Q: What does HSE06 give for an O vacancy with added NH near the interface of amorphous Al2O3 on ZnO(11-20) (at a depth of 0.5 Å in amorphous Al2O3 from interface 1) (remark: one site in one model; a lower structure may be missing; its depth differs with its charge; not checked against measurements)?
A: The reaction energy for passivation exchanging atoms with gas-phase N2 and H2, Fermi level at mid-gap of ZnO, exothermic negative is 1.87 eV and the passivation reaction energy (negative if exothermic) from NH3, releasing H2 (Fermi level at mid-gap of ZnO) is 2.98 eV.

Q: What does r2SCAN-D4//rev-vdW-DF2 give for solid Pt(C12H27O4Si)(cod)(Me) (C12H27O4Si has SMILES CC(C)(C)O[Si]([O-])(OC(C)(C)C)OC(C)(C)C) (molecular solid, P21/c, 4 f.u. per primitive cell) (remark: the same calculation in rev-vdW-DF2 missed its lab check on differences between like compounds)?
A: The static sublimation energy without vibrational contributions is 122.0 kJ mol⁻¹, the ΔH_sub(298 K) estimated as ΔE_static − 2RT is 117.0 kJ mol⁻¹ and the D4 dispersion contribution to the static sublimation energy is 88.4 kJ mol⁻¹.